Relaxed structures from a DFT study of N on Si's site near the interface of pseudomorphic Si0.75Ge0.25 on Si(001)

They can include metastable forms and reference structures, such as a clean host or a free molecule. Learned potentials proposed many of the starting structures, and made any amorphous part.

A periodic cell (Ge30NSi209, net moment 1 μB), relaxed in HSE06:
240
Lattice="12.174 0 0 0 12.174 0 0 0 32.9198" pbc="T T T"
Si 7.89 0.585 0.671
Si 11.547 1.85 0.674
Si 3.018 3.024 0.691
Si 6.649 4.271 0.664
Ge 10.311 5.472 0.689
Si 1.808 6.678 0.695
Si 5.443 7.919 0.694
Ge 9.095 9.128 0.695
Ge 0.609 10.302 0.678
Si 4.244 11.557 0.705
Si 2.39 4.844 2.045
Si 6.086 6.098 2.036
Ge -0.001 0.024 2.077
Si 3.643 1.212 2.069
Ge 7.294 2.436 2.067
Si 10.95 3.631 2.086
Si 9.733 7.305 2.106
Si 1.215 8.473 2.099
Si 4.838 9.733 2.079
Si 8.451 10.971 2.077
Si 0.586 4.273 3.446
Ge 4.233 5.491 3.429
Si 7.894 6.703 3.422
Si 1.851 0.609 3.461
Si 5.455 1.791 3.452
Si 9.15 3.024 3.465
Si 11.566 7.889 3.467
Si 3.024 9.132 3.461
Si 6.653 10.347 3.455
Ge 10.29 11.565 3.487
Si 6.08 0.001 4.835
Ge 8.526 4.876 4.846
Si 12.171 6.075 4.85
Si 3.602 7.316 4.837
Si 7.285 8.51 4.781
Si 10.966 9.706 4.822
Si 2.46 10.974 4.82
Si 9.711 1.244 4.889
Ge 1.199 2.436 4.864
Ge 4.862 3.623 4.873
Si 7.88 0.641 6.221
Si 10.379 5.462 6.25
Si 1.816 6.68 6.223
Ge 5.473 7.881 6.204
Ge 9.128 9.075 6.198
Ge 0.614 10.367 6.221
Si 4.256 11.616 6.2
Si 11.526 1.825 6.27
Si 3.023 3.049 6.284
Si 6.703 4.251 6.263
Si 0 0.031 7.646
Si 3.656 1.227 7.622
Si 7.304 2.44 7.623
Si 10.959 3.651 7.642
Si 2.43 4.879 7.627
Si 6.081 6.051 7.629
Si 9.723 7.246 7.62
Si 1.209 8.498 7.584
Ge 4.883 9.788 7.601
Ge 8.54 10.977 7.614
Si 1.836 0.633 8.995
Si 5.479 1.857 8.985
Si 9.128 3.032 9.002
Si 0.618 4.266 9.007
Si 4.265 5.444 8.995
Si 7.907 6.649 8.981
Ge 11.557 7.916 9.008
Ge 3.007 9.145 9.007
Si 6.714 10.358 9.007
Si 10.379 11.578 9.029
Ge 6.127 0.033 10.387
Si 9.74 1.217 10.376
Si 1.265 2.456 10.369
Si 4.876 3.648 10.392
Si 8.494 4.846 10.362
Si 0.037 6.077 10.392
Ge 3.669 7.27 10.418
Ge 7.327 8.508 10.388
Si 10.963 9.767 10.42
Si 2.384 10.992 10.382
Ge 10.331 5.512 11.745
Si 7.964 0.635 11.801
Ge 11.602 1.8 11.757
Si 3.059 3.056 11.773
Si 6.699 4.261 11.765
Si 1.82 6.673 11.805
Si 5.512 7.875 11.809
Si 9.151 9.171 11.793
Si 0.618 10.347 11.781
Ge 4.23 11.584 11.775
Si 7.34 2.462 13.143
Si 1.257 8.53 13.135
Si 3.631 1.247 13.17
Ge 10.972 3.665 13.193
Si 2.465 4.866 13.164
Si 6.113 6.065 13.175
Si 9.715 7.346 13.152
Ge 4.899 9.719 13.199
Si 8.552 10.985 13.173
Si 0.028 12.14 13.179
Si 1.846 0.58 14.537
Si 0.668 4.26 14.542
Si 4.282 5.479 14.544
Si 7.929 6.709 14.541
Ge 11.573 7.955 14.525
Si 10.377 11.574 14.545
Ge 5.503 1.836 14.553
Si 9.109 3.081 14.561
Si 3.037 9.109 14.567
Si 6.755 10.367 14.567
Ge 1.252 2.423 15.947
Si 4.891 3.688 15.949
Si 8.533 4.9 15.928
Ge 0.044 6.081 15.945
Si 3.681 7.298 15.921
Si 7.345 8.533 15.915
Si 10.973 9.784 15.942
Si 2.458 10.949 15.917
Ge 9.752 1.244 15.951
Si 6.13 12.159 15.953
Si 3.094 3.061 17.334
Si 6.719 4.286 17.301
Si 10.353 5.472 17.313
Si 1.888 6.711 17.327
Si 5.515 7.924 17.269
Si 9.16 9.139 17.296
Si 0.635 10.37 17.296
Si 4.284 11.568 17.28
Si 7.928 0.592 17.353
Si 11.59 1.858 17.373
Si 4.916 9.749 18.63
Si 0.032 0.005 18.688
Si 3.689 1.213 18.667
Si 7.33 2.454 18.665
Si 10.993 3.703 18.726
Si 2.462 4.884 18.694
Si 6.106 6.112 18.662
Si 9.767 7.312 18.652
Si 1.256 8.545 18.662
Si 8.59 10.939 18.709
Si 1.855 0.622 20.037
Si 5.504 1.849 20.024
Si 9.158 3.04 20.038
Si 4.28 5.508 20.039
Si 7.945 6.701 20.012
Si 11.594 7.916 20.011
Si 3.099 9.162 19.996
Si 6.729 10.351 20.018
Si 0.652 4.34 20.108
Si 10.438 11.52 20.1
Si 6.127 0.02 21.363
Si 9.776 1.2 21.389
Si 1.237 2.452 21.393
Si 4.882 3.677 21.385
Si 8.549 4.874 21.381
Si 3.677 7.356 21.384
Si 7.354 8.527 21.369
Si 2.481 10.958 21.383
Si 0.065 6.212 21.49
Si 11.092 9.67 21.485
Si 7.941 0.603 22.736
Si 11.617 1.732 22.747
Si 3.024 3.158 22.744
Si 6.713 4.274 22.738
Si 10.381 5.459 22.747
Si 5.52 7.943 22.715
Si 9.175 9.107 22.744
Si 4.293 11.625 22.713
Si 1.859 7.075 22.875
Si 0.864 10.075 22.87
N 1.671 8.68 23.751
Si 3.634 1.281 24.077
Si 7.308 2.432 24.086
Si 10.978 3.596 24.088
Si 2.384 5.04 24.095
Si 6.064 6.097 24.085
Si 9.704 7.261 24.105
Si 4.855 9.765 24.051
Si 8.523 10.935 24.087
Si 0.064 12.017 24.096
Si 2.849 9.075 25.101
Si 1.819 0.62 25.44
Si 5.47 1.829 25.437
Si 9.131 3.031 25.445
Si 0.599 4.278 25.444
Si 4.243 5.476 25.444
Si 6.675 10.34 25.436
Si 10.352 11.539 25.444
Si 7.876 6.678 25.459
Si 11.414 7.856 25.556
Si 3.529 7.346 26.664
Si 2.363 10.867 26.664
Si 9.729 1.199 26.797
Si 1.201 2.443 26.795
Si 4.849 3.645 26.797
Si 8.496 4.849 26.806
Si 12.125 6.055 26.838
Si 7.265 8.515 26.797
Si 10.9 9.729 26.834
Si 6.059 12.162 26.787
Si 1.798 6.695 28.135
Si 5.378 7.929 28.076
Si 0.587 10.333 28.132
Si 4.197 11.497 28.077
Si 7.885 0.596 28.151
Si 11.548 1.826 28.158
Si 3.026 3.033 28.154
Si 6.664 4.249 28.159
Si 10.299 5.453 28.187
Si 9.072 9.123 28.182
Si 3.612 1.169 29.47
Si 7.271 2.418 29.516
Si 10.924 3.632 29.541
Si 2.415 4.87 29.501
Si 6.014 6.099 29.465
Si 9.696 7.293 29.523
Si 1.193 8.516 29.505
Si 4.832 9.724 29.488
Si 8.482 10.958 29.532
Si 12.163 12.163 29.5
Si 7.843 6.697 30.847
Si 1.806 0.596 30.87
Si 5.434 1.792 30.858
Si 9.09 3.022 30.887
Si 0.594 4.261 30.871
Si 4.228 5.473 30.874
Si 11.537 7.902 30.86
Si 3.024 9.115 30.868
Si 6.647 10.341 30.869
Si 10.331 11.566 30.863
Si 9.721 1.204 32.248
Si 1.203 2.431 32.23
Si 4.828 3.632 32.225
Si 8.453 4.864 32.208
Si 12.171 6.092 32.228
Si 3.625 7.296 32.249
Si 7.241 8.509 32.223
Si 10.932 9.73 32.204
Si 2.452 10.951 32.223
Si 6.054 12.16 32.243

A periodic cell (Ge30NSi209, charge -1), relaxed in HSE06:
240
Lattice="12.174 0 0 0 12.174 0 0 0 32.9198" pbc="T T T"
Si 7.882 0.58 0.669
Si 11.539 1.846 0.669
Si 3.01 3.02 0.685
Si 6.64 4.269 0.659
Ge 10.305 5.469 0.683
Si 1.8 6.675 0.689
Si 5.434 7.916 0.69
Ge 9.088 9.125 0.689
Ge 0.601 10.299 0.672
Si 4.235 11.555 0.703
Si 2.384 4.841 2.04
Si 6.079 6.096 2.032
Ge 12.167 0.021 2.072
Si 3.635 1.21 2.067
Ge 7.287 2.433 2.063
Si 10.944 3.629 2.082
Si 9.727 7.303 2.102
Si 1.209 8.471 2.095
Si 4.831 9.73 2.076
Si 8.444 10.966 2.075
Si 5.45 1.788 3.45
Si 0.58 4.271 3.443
Ge 4.227 5.489 3.426
Si 7.888 6.7 3.419
Si 1.845 0.606 3.459
Si 9.145 3.022 3.461
Si 11.56 7.887 3.464
Si 3.018 9.129 3.458
Si 6.647 10.343 3.453
Ge 10.285 11.563 3.484
Ge 8.522 4.874 4.844
Si 12.167 6.073 4.848
Si 3.597 7.314 4.835
Si 7.28 8.507 4.78
Si 10.961 9.704 4.819
Si 2.455 10.972 4.819
Si 6.076 12.172 4.833
Si 9.707 1.242 4.887
Ge 1.195 2.434 4.863
Ge 4.857 3.621 4.871
Si 7.876 0.64 6.22
Si 10.375 5.46 6.249
Si 1.812 6.678 6.223
Ge 5.469 7.878 6.204
Ge 9.124 9.073 6.197
Ge 0.61 10.366 6.22
Si 4.252 11.615 6.199
Si 11.522 1.824 6.27
Si 3.02 3.047 6.284
Si 6.699 4.249 6.262
Si 12.171 0.03 7.646
Si 3.654 1.226 7.622
Si 7.302 2.439 7.623
Si 10.957 3.65 7.643
Si 2.427 4.877 7.627
Si 6.079 6.049 7.629
Si 9.72 7.245 7.62
Si 1.206 8.497 7.584
Ge 4.88 9.786 7.602
Ge 8.538 10.975 7.613
Si 1.834 0.632 8.996
Si 5.477 1.856 8.986
Si 9.126 3.031 9.003
Si 0.616 4.265 9.008
Si 4.263 5.443 8.996
Si 7.905 6.648 8.982
Ge 11.555 7.915 9.009
Ge 3.005 9.144 9.008
Si 6.713 10.357 9.008
Si 10.377 11.577 9.03
Ge 6.126 0.032 10.389
Si 9.74 1.216 10.378
Si 1.265 2.455 10.37
Si 4.876 3.647 10.394
Si 8.494 4.846 10.364
Si 0.036 6.077 10.394
Ge 3.669 7.27 10.421
Ge 7.326 8.508 10.389
Si 10.962 9.767 10.422
Si 2.383 10.992 10.385
Ge 10.331 5.512 11.748
Si 7.964 0.636 11.804
Ge 11.602 1.8 11.759
Si 3.059 3.056 11.776
Si 6.699 4.261 11.767
Si 1.82 6.673 11.809
Si 5.512 7.876 11.812
Si 9.151 9.171 11.796
Si 0.618 10.347 11.784
Ge 4.23 11.583 11.779
Si 7.341 2.463 13.146
Si 1.258 8.53 13.14
Si 3.632 1.247 13.174
Ge 10.974 3.665 13.197
Si 2.466 4.867 13.168
Si 6.115 6.067 13.177
Si 9.718 7.346 13.155
Ge 4.9 9.719 13.204
Si 8.554 10.986 13.177
Si 0.029 12.14 13.184
Si 1.847 0.58 14.543
Si 0.669 4.261 14.547
Si 4.284 5.482 14.546
Si 7.932 6.71 14.545
Ge 11.575 7.955 14.531
Ge 5.504 1.837 14.558
Si 9.112 3.081 14.564
Si 3.039 9.11 14.573
Si 6.758 10.369 14.572
Si 10.378 11.575 14.551
Si 8.54 4.901 15.931
Si 3.684 7.3 15.928
Si 7.349 8.534 15.92
Si 10.976 9.786 15.949
Si 2.461 10.95 15.924
Ge 9.754 1.246 15.958
Ge 1.253 2.423 15.954
Si 4.895 3.693 15.952
Ge 0.047 6.082 15.952
Si 6.134 12.161 15.959
Si 3.098 3.069 17.336
Si 6.727 4.287 17.303
Si 10.356 5.474 17.321
Si 1.892 6.713 17.335
Si 5.521 7.925 17.274
Si 9.164 9.14 17.304
Si 0.639 10.372 17.304
Si 4.289 11.57 17.286
Si 7.932 0.593 17.363
Si 11.591 1.86 17.382
Si 4.924 9.751 18.637
Si 0.035 0.007 18.697
Si 3.696 1.222 18.666
Si 7.337 2.459 18.674
Si 10.998 3.706 18.736
Si 2.465 4.886 18.703
Si 6.118 6.111 18.663
Si 9.773 7.314 18.663
Si 1.261 8.547 18.67
Si 8.595 10.94 18.72
Si 1.865 0.636 20.033
Si 5.508 1.852 20.031
Si 4.294 5.509 20.036
Si 7.95 6.702 20.022
Si 11.599 7.918 20.023
Si 3.107 9.165 20
Si 6.736 10.348 20.031
Si 9.163 3.045 20.052
Si 0.652 4.349 20.123
Si 10.444 11.516 20.114
Si 6.134 0.022 21.37
Si 9.782 1.202 21.398
Si 1.237 2.455 21.401
Si 4.882 3.68 21.392
Si 8.557 4.881 21.399
Si 3.69 7.351 21.379
Si 7.369 8.527 21.387
Si 2.491 10.974 21.373
Si 0.067 6.219 21.511
Si 11.1 9.668 21.505
Si 7.948 0.6 22.745
Si 6.712 4.278 22.745
Si 5.524 7.944 22.719
Si 4.298 11.627 22.716
Si 11.62 1.731 22.76
Si 3.02 3.167 22.754
Si 10.375 5.486 22.777
Si 9.191 9.082 22.773
Si 1.879 7.088 22.866
Si 0.891 10.085 22.857
N 1.832 8.738 23.629
Si 3.632 1.283 24.079
Si 7.31 2.432 24.09
Si 10.98 3.603 24.093
Si 2.368 5.051 24.102
Si 6.062 6.099 24.094
Si 4.873 9.771 24.057
Si 8.544 10.932 24.092
Si 0.067 12.006 24.099
Si 9.754 7.277 24.187
Si 2.867 9.083 25.084
Si 1.816 0.622 25.442
Si 5.469 1.83 25.439
Si 9.133 3.029 25.45
Si 4.233 5.48 25.443
Si 11.63 7.922 25.406
Si 6.693 10.341 25.436
Si 0.582 4.305 25.465
Si 7.882 6.679 25.454
Si 10.367 11.509 25.465
Si 3.509 7.351 26.659
Si 2.35 10.857 26.657
Si 9.728 1.186 26.793
Si 1.189 2.45 26.79
Si 4.839 3.647 26.796
Si 8.49 4.85 26.809
Si 12.068 6.115 26.805
Si 7.261 8.508 26.8
Si 10.896 9.643 26.797
Si 6.056 12.158 26.786
Si 1.762 6.686 28.111
Si 5.364 7.927 28.066
Si 0.555 10.319 28.109
Si 4.186 11.492 28.069
Si 7.881 0.593 28.151
Si 11.541 1.822 28.158
Si 3.014 3.032 28.151
Si 6.657 4.246 28.157
Si 10.301 5.449 28.183
Si 9.075 9.124 28.175
Si 3.604 1.165 29.464
Si 7.264 2.414 29.514
Si 10.911 3.629 29.539
Si 2.399 4.875 29.489
Si 6.004 6.099 29.46
Si 9.684 7.288 29.515
Si 1.185 8.512 29.489
Si 4.823 9.722 29.483
Si 8.472 10.95 29.528
Si 12.153 12.149 29.488
Si 7.835 6.694 30.843
Si 11.529 7.898 30.849
Si 1.794 0.589 30.861
Si 5.425 1.788 30.854
Si 9.083 3.015 30.887
Si 0.584 4.256 30.865
Si 4.215 5.471 30.865
Si 3.012 9.112 30.859
Si 6.637 10.341 30.866
Si 10.322 11.562 30.858
Si 9.712 1.197 32.246
Si 1.195 2.426 32.223
Si 4.819 3.631 32.218
Si 8.444 4.861 32.204
Si 12.163 6.091 32.221
Si 3.617 7.295 32.242
Si 7.231 8.507 32.219
Si 10.925 9.725 32.196
Si 2.445 10.947 32.217
Si 6.044 12.157 32.242

A periodic cell (Ge60NSi419, charge +1), relaxed in HSE06:
480
Lattice="12.174 12.174 0 -12.174 12.174 0 0 0 32.9198" pbc="T T T"
Si -0.61 1.854 0.682
Ge -1.841 5.48 0.697
Si 1.828 6.684 0.699
Si -6.707 7.927 0.698
Si 5.472 7.926 0.692
Ge -3.058 9.136 0.7
Ge 9.122 9.135 0.706
Ge 0.631 10.307 0.681
Si -7.903 11.566 0.706
Si 4.279 11.56 0.698
Si -4.258 12.78 0.663
Si 7.916 12.772 0.678
Si -0.611 14.03 0.682
Si -9.136 15.204 0.701
Si 3.036 15.206 0.7
Si -5.497 16.455 0.665
Si 6.677 16.464 0.68
Ge -1.832 17.647 0.706
Si 1.828 18.856 0.703
Ge 0.63 22.482 0.685
Si -6.069 6.111 2.047
Si 6.106 6.105 2.037
Ge 0.012 0.027 2.083
Si -1.21 3.635 2.091
Si 2.405 4.849 2.05
Si -2.426 7.312 2.111
Si 1.231 8.477 2.102
Si -7.318 9.74 2.08
Si 4.859 9.736 2.077
Si -3.704 10.985 2.071
Si 8.471 10.979 2.082
Ge 0.013 12.2 2.079
Si -8.515 13.389 2.073
Si 3.664 13.386 2.065
Ge -4.864 14.618 2.07
Ge 7.31 14.618 2.074
Si -1.205 15.806 2.099
Si 2.405 17.022 2.054
Si -2.423 19.482 2.114
Si 1.231 20.651 2.104
Si 0.599 4.277 3.45
Ge 4.249 5.497 3.429
Si -4.264 6.712 3.431
Ge 4.248 17.671 3.434
Si -4.266 18.881 3.427
Si -3.01 3.03 3.471
Si -0.594 7.893 3.47
Si -9.134 9.137 3.463
Si 3.041 9.136 3.459
Si -5.503 10.357 3.452
Si 6.669 10.352 3.456
Ge -1.87 11.569 3.49
Ge 10.305 11.569 3.495
Si -10.309 12.786 3.463
Si 1.869 12.783 3.458
Si -6.705 13.971 3.454
Si 5.469 13.97 3.455
Si -3.011 15.202 3.471
Si 0.603 16.449 3.456
Si -0.593 20.066 3.474
Si 3.611 7.319 4.836
Si -4.879 8.52 4.783
Si 7.293 8.513 4.783
Si -1.201 9.708 4.824
Si -9.707 10.976 4.822
Si 2.469 10.975 4.819
Si -6.086 12.178 4.835
Si 6.088 12.176 4.835
Si 3.61 19.494 4.839
Si -1.2 21.881 4.827
Ge 1.207 2.437 4.865
Ge -3.641 4.88 4.85
Si 0.004 6.077 4.852
Si -2.455 13.418 4.891
Si 9.718 13.42 4.893
Ge 1.211 14.607 4.866
Ge -7.305 15.8 4.873
Ge 4.869 15.799 4.875
Ge -3.641 17.052 4.85
Si 0.005 18.25 4.855
Si 1.822 6.682 6.223
Ge -6.693 7.885 6.204
Ge 5.479 7.883 6.204
Ge -3.039 9.079 6.202
Ge 0.62 10.369 6.221
Si -7.913 11.619 6.2
Si 4.261 11.617 6.199
Si -4.288 12.816 6.222
Si 7.885 12.816 6.223
Si 1.823 18.855 6.225
Ge -3.041 21.25 6.201
Ge 0.62 22.543 6.223
Si -0.642 1.827 6.272
Si 3.028 3.051 6.284
Si -1.79 5.464 6.252
Si -0.64 13.999 6.271
Si 3.03 15.223 6.286
Si -5.467 16.426 6.264
Si 6.708 16.426 6.264
Si -1.79 17.636 6.253
Si -0.002 0.03 7.646
Si -1.217 3.651 7.642
Si 2.428 4.879 7.626
Si -2.452 7.246 7.621
Si 1.208 8.498 7.583
Ge -7.292 9.788 7.6
Ge 4.881 9.787 7.601
Ge -3.633 10.977 7.614
Ge 8.538 10.975 7.615
Si 0 12.203 7.646
Si -8.519 13.401 7.622
Si 3.657 13.399 7.622
Si -4.871 14.614 7.622
Si 7.303 14.614 7.623
Si -1.215 15.823 7.642
Si 2.429 17.051 7.626
Si -6.095 18.224 7.627
Si 6.081 18.226 7.627
Si -2.453 19.419 7.621
Si 1.208 20.671 7.583
Si 0.613 4.267 9.005
Si 4.261 5.443 8.993
Si -4.269 6.647 8.98
Ge -0.62 7.915 9.009
Ge 3.005 9.144 9.006
Si -5.462 10.356 9.006
Si 6.71 10.354 9.008
Si -1.797 11.576 9.029
Si 10.375 11.576 9.029
Si -10.342 12.807 8.994
Si 1.834 12.805 8.994
Si -6.698 14.03 8.984
Si 5.477 14.029 8.985
Si -3.049 15.203 9.001
Si 9.125 15.204 9.001
Si 0.615 16.439 9.006
Si 4.263 17.617 8.993
Si -4.271 18.819 8.979
Ge -0.62 20.089 9.006
Ge 3.005 21.318 9.004
Si 1.251 2.455 10.366
Si -3.69 4.842 10.361
Si 0.026 6.075 10.392
Ge 3.658 7.266 10.416
Ge -4.856 8.504 10.385
Ge 7.313 8.499 10.385
Si -1.221 9.764 10.42
Si -9.8 10.988 10.378
Si 2.375 10.988 10.381
Ge -6.056 12.203 10.383
Ge 6.117 12.202 10.385
Si -2.442 13.386 10.374
Si 9.73 13.387 10.374
Si 1.257 14.627 10.366
Si -7.308 15.819 10.389
Si 4.867 15.818 10.389
Si -3.691 17.015 10.359
Si 0.027 18.249 10.389
Ge 3.66 19.442 10.413
Si -1.222 21.936 10.417
Ge -1.856 5.508 11.745
Ge -1.856 17.683 11.74
Ge -0.587 1.798 11.756
Si 3.043 3.055 11.767
Si 1.808 6.67 11.804
Si -6.674 7.871 11.803
Si 5.498 7.868 11.809
Si -3.036 9.165 11.793
Si 9.136 9.162 11.787
Si 0.607 10.343 11.779
Ge -7.955 11.578 11.768
Ge 4.22 11.579 11.774
Si -4.221 12.803 11.798
Si 7.952 12.804 11.799
Ge -0.582 13.97 11.753
Si 3.048 15.227 11.77
Si -5.488 16.43 11.762
Si 6.687 16.429 11.763
Si 1.809 18.845 11.8
Si 0.606 22.516 11.775
Si 1.239 8.524 13.133
Si -4.852 14.629 13.137
Si 7.322 14.629 13.141
Si -2.48 19.512 13.148
Si 1.239 20.698 13.13
Ge -1.224 3.659 13.195
Si 2.446 4.861 13.162
Si -2.479 7.339 13.152
Ge -7.294 9.712 13.191
Ge 4.879 9.711 13.196
Si -3.642 10.977 13.171
Si 8.529 10.972 13.163
Si 0.012 12.135 13.175
Si -8.566 13.414 13.155
Si 3.615 13.416 13.166
Ge -1.218 15.834 13.184
Si 2.449 17.038 13.158
Si -6.082 18.229 13.176
Si 6.095 18.234 13.168
Si 0.009 24.306 13.171
Si 0.647 4.254 14.539
Si 4.258 5.467 14.547
Si -4.271 6.702 14.54
Ge -0.62 7.948 14.521
Si -1.816 11.565 14.538
Si 10.352 11.556 14.528
Si -10.347 12.744 14.527
Si 1.828 12.748 14.534
Ge -6.7 14.002 14.536
Si -3.082 15.251 14.549
Si 0.649 16.432 14.532
Si 4.264 17.65 14.538
Si -4.269 18.877 14.54
Ge -0.622 20.121 14.518
Si 3.017 9.103 14.564
Si -5.443 10.358 14.564
Si 6.734 10.359 14.564
Ge 5.483 14.002 14.551
Si 9.083 15.25 14.563
Si 3.019 21.277 14.561
Ge 1.23 2.409 15.935
Si -3.677 4.895 15.935
Ge 0.017 6.072 15.941
Si 3.655 7.291 15.918
Si -4.861 8.522 15.916
Si 7.313 8.525 15.916
Si -1.226 9.775 15.937
Si -9.742 10.939 15.91
Si 2.432 10.941 15.914
Si -6.09 12.152 15.935
Ge -2.448 13.411 15.935
Ge 9.717 13.392 15.929
Ge 1.231 14.596 15.935
Si -7.311 15.84 15.946
Si 4.871 15.859 15.941
Si -3.664 17.063 15.92
Ge 0.018 18.248 15.938
Si 3.658 19.467 15.916
Si -1.23 21.946 15.934
Si 6.098 12.146 15.95
Si -0.616 1.821 17.334
Si -1.851 5.463 17.307
Si 1.862 6.698 17.323
Si -6.692 7.915 17.277
Si 5.481 7.92 17.273
Si -3.043 9.129 17.287
Si 9.13 9.133 17.291
Si 0.608 10.362 17.291
Si -7.923 11.552 17.283
Si 4.253 11.556 17.283
Si -4.294 12.771 17.314
Si 7.896 12.759 17.343
Si -9.106 15.202 17.335
Si 3.075 15.234 17.32
Si -5.48 16.447 17.288
Si 6.679 16.459 17.316
Si -1.849 17.642 17.307
Si 1.863 18.877 17.317
Si 0.608 22.53 17.285
Si -0.609 14.028 17.351
Si 6.083 6.097 18.646
Si -7.3 9.735 18.643
Si 4.868 9.738 18.647
Si -2.442 19.48 18.649
Si -1.227 3.65 18.672
Si 2.443 4.861 18.674
Si -2.437 7.303 18.653
Si 1.222 8.532 18.657
Si -3.656 10.948 18.657
Si 8.545 10.932 18.7
Si 0.001 12.18 18.668
Si -8.525 13.35 18.689
Si 3.661 13.389 18.653
Si -4.878 14.616 18.651
Si 7.296 14.616 18.663
Si -1.214 15.863 18.708
Si 2.44 17.054 18.682
Si 6.056 18.286 18.688
Si 1.222 20.706 18.652
Si 0.004 24.334 18.675
Si 0.608 4.252 20.022
Si 4.268 5.484 20.022
Si -4.262 6.694 20.017
Si -0.607 7.906 20.012
Si -9.125 9.136 20.009
Si 3.046 9.142 20.019
Si -5.48 10.34 20.012
Si 6.688 10.349 20.02
Si -1.829 11.559 20.016
Si 1.83 12.799 20.017
Si -6.694 13.999 20.021
Si 5.472 14.009 20.023
Si -3.054 15.215 20.024
Si 9.128 15.204 20.026
Si -4.268 18.877 20.009
Si -0.61 20.086 20.003
Si 10.395 11.533 20.073
Si -10.366 12.733 20.069
Si 0.63 16.491 20.074
Si 4.218 17.683 20.078
Si 1.222 2.421 21.381
Si -3.652 4.863 21.376
Si 0.005 6.08 21.376
Si 3.654 7.312 21.376
Si -4.869 8.518 21.372
Si 7.296 8.524 21.372
Si -1.221 9.732 21.373
Si -9.745 10.879 21.45
Si 2.434 10.971 21.377
Si -6.08 12.17 21.368
Si 6.084 12.182 21.378
Si -2.441 13.385 21.375
Si 9.745 13.374 21.384
Si 1.212 14.626 21.381
Si -7.3 15.829 21.377
Si 4.862 15.84 21.386
Si -3.662 17.048 21.366
Si 0.01 18.347 21.449
Si -1.161 21.851 21.448
Si 3.594 19.541 21.451
Si -0.582 1.749 22.731
Si 3.047 3.046 22.733
Si -1.814 5.443 22.732
Si 1.83 6.699 22.733
Si -6.693 7.913 22.731
Si 5.477 7.93 22.737
Si -3.045 9.113 22.734
Si 9.125 9.13 22.729
Si 0.604 10.35 22.729
Si -7.907 11.569 22.729
Si 4.248 11.605 22.736
Si -4.264 12.772 22.735
Si 7.913 12.778 22.736
Si -0.615 14.001 22.731
Si 3.013 15.298 22.733
Si -5.475 16.441 22.736
Si 6.696 16.434 22.736
Si -1.833 17.653 22.724
Si 1.736 19.139 22.929
Si 0.698 22.257 22.927
Si -1.192 3.602 24.091
Si 2.456 4.878 24.09
Si -2.43 7.279 24.088
Si 1.216 8.525 24.089
Si -7.409 9.705 24.062
Si 4.863 9.765 24.088
Si -3.702 10.928 24.09
Si 8.526 10.955 24.093
Si -0.025 12.169 24.09
Si -8.522 13.391 24.088
Si 3.624 13.444 24.092
Si -4.869 14.606 24.087
Si 7.305 14.606 24.092
Si -1.219 15.83 24.087
Si 2.397 17.15 24.116
Si -6.039 18.287 24.088
Si 6.082 18.259 24.092
Si -2.332 19.513 24.062
N 1.217 20.698 24.089
Si 0.035 24.245 24.116
Si 2.777 21.218 25.249
Si -0.345 20.177 25.251
Si -3.037 3.038 25.446
Si 0.623 4.263 25.445
Si 4.295 5.492 25.443
Si -4.262 6.688 25.446
Si -0.611 7.91 25.447
Si 3.043 9.138 25.445
Si -5.557 10.318 25.447
Si 6.696 10.352 25.447
Si -1.862 11.552 25.446
Si 1.808 12.786 25.444
Si -6.696 14 25.444
Si 5.471 14.003 25.445
Si -3.044 15.216 25.445
Si -4.183 18.896 25.446
Si 10.348 11.572 25.454
Si -10.349 12.79 25.45
Si 0.606 16.433 25.45
Si 4.259 17.646 25.451
Si -9.798 10.902 26.727
Si 0.056 18.319 26.731
Si 3.568 19.489 26.725
Si -1.135 21.905 26.731
Si 1.219 2.443 26.811
Si -3.653 4.863 26.805
Si 0.001 6.085 26.805
Si 3.661 7.31 26.798
Si -4.884 8.515 26.796
Si 7.321 8.525 26.796
Si -1.228 9.736 26.804
Si 2.431 10.963 26.802
Si -6.103 12.164 26.796
Si 6.082 12.176 26.804
Si -2.444 13.388 26.805
Si 9.742 13.397 26.815
Si 1.214 14.608 26.81
Si -7.296 15.83 26.799
Si 4.866 15.82 26.809
Si -3.642 17.049 26.796
Si -6.749 7.932 28.101
Si -7.942 11.516 28.108
Si -1.803 17.699 28.107
Si -2.992 21.284 28.109
Si -0.605 1.836 28.171
Si -1.829 5.476 28.163
Si 1.833 6.698 28.158
Si 5.49 7.91 28.154
Si -3.057 9.132 28.161
Si 0.604 10.351 28.158
Si 4.257 11.566 28.165
Si -4.275 12.776 28.159
Si 7.91 12.783 28.16
Si -0.614 14.004 28.163
Si -9.123 15.22 28.159
Si 3.042 15.214 28.167
Si -5.473 16.438 28.159
Si 6.69 16.43 28.162
Si 1.827 18.868 28.168
Si 0.61 22.528 28.168
Si 0.005 0.009 29.524
Si -1.219 3.658 29.535
Si 2.439 4.872 29.519
Si 6.081 6.084 29.518
Si -2.449 7.302 29.514
Si 1.221 8.525 29.516
Si -7.314 9.73 29.503
Si 4.879 9.733 29.51
Si 8.555 10.947 29.487
Si -3.658 10.959 29.523
Si 0.002 12.177 29.52
Si -8.538 13.364 29.486
Si 3.652 13.391 29.53
Si -4.876 14.605 29.515
Si 7.298 14.605 29.527
Si -1.204 15.859 29.492
Si 2.436 17.041 29.523
Si 6.043 18.27 29.482
Si -2.429 19.48 29.506
Si 1.221 20.699 29.521
Si -4.298 6.705 30.85
Si 0.617 4.267 30.884
Si 4.257 5.478 30.888
Si -0.614 7.91 30.864
Si -9.122 9.124 30.881
Si 3.057 9.123 30.876
Si -5.491 10.348 30.87
Si 6.715 10.341 30.855
Si -1.825 11.575 30.875
Si 10.354 11.573 30.875
Si -10.343 12.782 30.883
Si 1.826 12.781 30.887
Si -6.71 13.983 30.866
Si 5.475 13.999 30.895
Si -3.041 15.231 30.856
Si 9.121 15.216 30.885
Si 0.613 16.44 30.881
Si 4.253 17.654 30.888
Si -4.266 18.872 30.865
Si -0.608 20.083 30.87
Si 1.221 2.438 32.244
Si -3.696 4.875 32.214
Si 0.017 6.101 32.234
Si -4.908 8.515 32.226
Si 7.28 8.515 32.226
Si -1.222 9.737 32.209
Si -9.699 10.96 32.232
Si 2.477 10.957 32.229
Si -6.092 12.17 32.241
Si 6.1 12.162 32.236
Si -2.427 13.406 32.234
Si 9.742 13.393 32.249
Si 1.218 14.611 32.244
Si -7.323 15.814 32.239
Si -3.677 17.042 32.219
Si 0.019 18.272 32.237
Si -1.22 21.91 32.212
Si 3.65 7.303 32.256
Si 4.856 15.827 32.254
Si 3.647 19.477 32.259
